* LiCa3OsO6 (R-3c): DFT (r2SCAN) cohesive energy 5.51 eV per atom